First-principles data

When Mg₃Zn₄O₇ (space group Cm, #8) (Cm atomic arrangement with 48% mixed pairs) is calculated with DFT-PBEsol, the E_f is -2.00 eV per atom.
We ran DFT-PBEsol on FeCoB2 (space group I-4m2) and found that its E_f is -0.45 eV per atom.
We ran GFN1-xTB (tight binding) on Ga₂PAs (space group P3m1, #156) and found that its atomic volume is 23.2 Å³ per atom.
We ran SevenNet-l3i5+D3(BJ) (machine-learned potential) on Y₂HfTiO₇ (space group Cm, #8) (biaxially strained by -3% in the (010) plane, cell otherwise fixed) and found that its energy relative to the unstrained structure is 25.92 meV atom⁻¹ and its average of the two in-plane principal stresses (tension taken as positive) is -9.306 GPa.